{"compound": "NiOCl → NiCl + O (gas phase)", "method": "r²SCAN-D4//ωB97X-D3(BJ)", "remark": "not checked against measurements", "dissociation energy at 0 K [eV]": 4.27}
{"compound": "gas-phase dissociation HNEtMe → C2H5 + NHMe", "system": "parent molecule: ethylmethylamine", "method": "B2GP-PLYP-D3(BJ)//ωB97X-D3(BJ)", "remark": "not checked against measurements", "dissociation energy at 0 K [eV]": 3.35}
{"compound": "gas-phase dissociation InMe(PH3) → InMe + PH3", "method": "PBE0-D3(BJ)//ωB97X-D3(BJ)", "remark": "not checked against measurements", "dissociation energy at 0 K [eV]": 0.17}
{"compound": "ZnH₂ → ZnH + H (gas phase)", "method": "B2GP-PLYP-D3(BJ)//ωB97X-D3(BJ)", "remark": "not checked against measurements", "dissociation energy at 0 K [eV]": 3.26}
{"compound": "InF₂I → InFI + F (gas phase)", "method": "r²SCAN-D4//ωB97X-D3(BJ)", "remark": "not checked against measurements", "dissociation energy at 0 K [eV]": 4.35}
{"compound": "the gas-phase dissociation GaMe(NH2) → Ga(NH2) + CH3", "method": "ωB97M-V//ωB97X-D3(BJ)", "remark": "not checked against measurements", "dissociation energy at 0 K [eV]": 1.06}
{"compound": "YH₂(NH₂) → YH(NH₂) + H (gas phase)", "method": "CCSD(T)//ωB97X-D3(BJ)", "remark": "not checked against measurements", "dissociation energy at 0 K [eV]": 3.08}
{"compound": "gas-phase dissociation Ta(SiMe3)F4 → TaF4 + SiMe3", "method": "B2GP-PLYP-D3(BJ)//ωB97X-D3(BJ)", "remark": "not checked against measurements", "dissociation energy at 0 K [eV]": 2.64}
{"compound": "reaction SiF₃(NH₂)(g) → SiF₃(g) + NH₂(g)", "method": "PBE0-D3(BJ)//ωB97X-D3(BJ)", "remark": "not checked against measurements", "dissociation energy at 0 K [eV]": 4.90}
{"compound": "gas-phase dissociation AlMeI → AlMe + I", "method": "r²SCAN-D4//ωB97X-D3(BJ)", "remark": "not checked against measurements", "dissociation energy at 0 K [eV]": 2.50}
{"compound": "SnOI → SnO + I (gas phase)", "method": "ωB97M-V//ωB97X-D3(BJ)", "remark": "not checked against measurements", "dissociation energy at 0 K [eV]": 0.76}
{"compound": "TiHCl₂ → TiHCl + Cl (gas phase)", "method": "PBE0-D3(BJ)//ωB97X-D3(BJ)", "remark": "not checked against measurements", "dissociation energy at 0 K [eV]": 4.62}
{"compound": "gas-phase dissociation SnH(OMe) → Sn(OMe) + H", "method": "r²SCAN-D4//ωB97X-D3(BJ)", "remark": "not checked against measurements", "dissociation energy at 0 K [eV]": 2.61}
{"compound": "gas-phase dissociation AlH2(iPr) → AlH2 + iPr", "method": "r²SCAN-D4//ωB97X-D3(BJ)", "remark": "not checked against measurements", "dissociation energy at 0 K [eV]": 2.68}
{"compound": "gas-phase dissociation ZrCl3(dmp) → ZrCl3 + dmp", "system": "dmp: 3-dimethylaminopropyl", "method": "B2GP-PLYP-D3(BJ)//ωB97X-D3(BJ)", "remark": "not checked against measurements", "dissociation energy at 0 K [eV]": 3.90}
{"compound": "the gas-phase dissociation SiPh → Si + Ph", "method": "B2GP-PLYP-D3(BJ)//ωB97X-D3(BJ)", "remark": "not checked against measurements", "dissociation energy at 0 K [eV]": 3.60}
{"compound": "gas-phase dissociation MgCl(NHMe) → MgCl + NHMe", "method": "ωB97M-V//ωB97X-D3(BJ)", "remark": "not checked against measurements", "dissociation energy at 0 K [eV]": 3.18}
{"compound": "C₂F₅COF → CF₃CF₂CO + F (gas phase)", "system": "parent molecule: pentafluoropropionyl fluoride", "method": "r²SCAN-D4//ωB97X-D3(BJ)", "remark": "not checked against measurements", "dissociation energy at 0 K [eV]": 5.02}
{"compound": "the gas-phase dissociation ZnH(NEt2) → Zn(NEt2) + H", "method": "ωB97M-V//ωB97X-D3(BJ)", "remark": "not checked against measurements", "dissociation energy at 0 K [eV]": 3.55}
{"compound": "TiHF₃ → TiF₃ + H (gas phase)", "method": "B2GP-PLYP-D3(BJ)//ωB97X-D3(BJ)", "remark": "not checked against measurements", "dissociation energy at 0 K [eV]": 2.31}
{"compound": "the gas-phase dissociation C3F6 → C2F3 + CF3", "system": "parent molecule: hexafluoropropene", "method": "CCSD(T)//ωB97X-D3(BJ)", "remark": "not checked against measurements", "dissociation energy at 0 K [eV]": 4.72}
{"compound": "gas-phase dissociation SiEtF2 → SiEtF + F", "method": "B2GP-PLYP-D3(BJ)//ωB97X-D3(BJ)", "remark": "not checked against measurements", "dissociation energy at 0 K [eV]": 5.23}
{"compound": "TaCl₂I → TaCl₂ + I (gas phase)", "method": "ωB97M-V//ωB97X-D3(BJ)", "remark": "not checked against measurements; a ground state's spin is unsure", "dissociation energy at 0 K [eV]": 3.28}
{"compound": "GeClBr₂ → GeClBr + Br (gas phase)", "method": "r²SCAN-D4//ωB97X-D3(BJ)", "remark": "not checked against measurements", "dissociation energy at 0 K [eV]": 1.66}
{"compound": "gas-phase dissociation AlCl2(NMe2) → AlCl2 + NMe2", "method": "PBE0-D3(BJ)//ωB97X-D3(BJ)", "remark": "not checked against measurements", "dissociation energy at 0 K [eV]": 3.77}
{"compound": "gas-phase dissociation BEt2 → BEt + C2H5", "method": "ωB97M-V//ωB97X-D3(BJ)", "remark": "not checked against measurements", "dissociation energy at 0 K [eV]": 3.00}
{"compound": "S₃ → S₂ + S (gas phase)", "system": "parent molecule: trisulfur", "method": "r²SCAN-D4//ωB97X-D3(BJ)", "remark": "not checked against measurements", "dissociation energy at 0 K [eV]": 2.66}
{"compound": "InBr₃(CO) → InBr₂(CO) + Br (gas phase)", "method": "B2GP-PLYP-D3(BJ)//ωB97X-D3(BJ)", "remark": "not checked against measurements", "dissociation energy at 0 K [eV]": 3.26}
{"compound": "the gas-phase dissociation SiBr(NMe2)3 → SiBr(NMe2)2 + NMe2", "method": "r²SCAN-D4//ωB97X-D3(BJ)", "remark": "not checked against measurements", "dissociation energy at 0 K [eV]": 3.75}
{"compound": "the gas-phase dissociation MoH(CO) → MoH + CO", "method": "B2GP-PLYP-D3(BJ)//ωB97X-D3(BJ)", "remark": "not checked against measurements", "dissociation energy at 0 K [eV]": 0.93}
{"compound": "MoOCl → MoO + Cl (gas phase)", "method": "B2GP-PLYP-D3(BJ)//ωB97X-D3(BJ)", "remark": "not checked against measurements", "dissociation energy at 0 K [eV]": 4.79}
{"compound": "MoO₂S → MoOS + O (gas phase)", "method": "ωB97M-V//ωB97X-D3(BJ)", "remark": "not checked against measurements", "dissociation energy at 0 K [eV]": 5.61}